First-principles data

WMo3S6Te2 (Pm, #6), neutral hydrogen at an interstitial site, 24-atom supercell, referenced to the pure elements
functional: optB86b-vdW
remark: doubtful: it includes the strain energy of another functional's geometry
defect formation enthalpy ΔHf: 1.17 eV

HfZrNbS6, neutral vacant hafnium site in a sheet, 36-atom supercell, referenced to the pure elements
functional: MACE-MPA-0 (machine-learned potential)
defect formation enthalpy ΔHf: 6.27 eV

Au4Cu (C2/m, #12), neutral vacant copper site, 30-atom cell, Au-rich growth conditions
functional: DFT (PBEsol)
defect formation enthalpy ΔHf: 0.65 eV

Hf4RhAu (P4/mmm, #123), neutral vacant rhodium site, 24-atom supercell, referenced to the pure elements
functional: rev-vdW-DF2
remark: doubtful: it includes the strain energy of another functional's geometry
defect formation enthalpy ΔHf: 2.53 eV

Hf2Pd2Cu2InGa (P-4m2, #115), neutral hafnium on the copper site, 32-atom supercell, referenced to the pure elements
functional: DFT (PBEsol)
defect formation enthalpy ΔHf: 0.97 eV

RbYIn2I6 (R3, #146), neutral yttrium interstitial, 30-atom supercell, referenced to the pure elements
functional: DFT (r2SCAN)
defect formation enthalpy ΔHf: -0.09 eV

Ca3TaO6 (R-3, #148), neutral calcium on the tantalum site (site 2 of 2), 40-atom supercell, referenced to the pure elements
functional: DFT (PBEsol)
defect formation enthalpy ΔHf: 9.72 eV

CaLaCuSe2Te (Cmcm, #63), neutral vacant calcium site, 36-atom supercell, referenced to the pure elements
functional: hybrid DFT (HSE06)
remark: doubtful: it includes the strain energy of another functional's geometry
defect formation enthalpy ΔHf: 5.56 eV

TiMoNi2Al4 (Pmm2, #25), neutral vacant aluminum site (next to 4 Al, 2 Mo, 6 Ni and 2 Ti), 32-atom supercell, referenced to the pure elements
functional: DFT (r2SCAN)
defect formation enthalpy ΔHf: 3.00 eV

Cs2ReFBr5 (I4mm, #107), neutral vacant bromine site (site 1 of 2), 36-atom supercell, referenced to the pure elements
functional: r2SCAN+D3(BJ)-ATM
remark: not the ground state
defect formation enthalpy ΔHf: 3.05 eV

Pt2Cu3 (Pm, #6), neutral vacant copper site (site 5 of 6), 30-atom cell, Cu-rich growth conditions
functional: PET-MAD-S 1.6 (machine-learned potential)
defect formation enthalpy ΔHf: 1.37 eV

Hf2Sn2S7Se (Pm, #6), neutral vacant sulfur site (site 7 of 7), 24-atom supercell, referenced to the pure elements
functional: MACE-MPA-0 (machine-learned potential)
remark: doubtful: it includes the strain energy of another functional's geometry
defect formation enthalpy ΔHf: 1.84 eV

Y4Ni3Bi8 (P-4m2, #115), neutral nickel interstitial, 30-atom supercell, referenced to the pure elements
functional: DFT (PBEsol)
defect formation enthalpy ΔHf: -0.21 eV

Na2In2SiS6 (Cc, #9), neutral sulfur interstitial, 44-atom supercell, referenced to the pure elements
functional: hybrid DFT (HSE06)
defect formation enthalpy ΔHf: 1.08 eV

Sr2AgAuO4 (C2/m, #12), neutral silver on the strontium site, 24-atom supercell, referenced to the pure elements
functional: MS0
remark: doubtful: it includes the strain energy of another functional's geometry
defect formation enthalpy ΔHf: 6.71 eV

SrHf3As4 (P6_3/mmc, #194), neutral vacant arsenic site (next to 3 Hf and 3 Sr), 48-atom supercell, referenced to the pure elements
functional: hybrid DFT (HSE06)
remark: doubtful: it includes the strain energy of another functional's geometry
defect formation enthalpy ΔHf: 3.27 eV